DFT results

DFT-r2SCAN predicts that Li2Ta7C6N2 (P-3m1) has a theoretical band gap of 0.0 eV.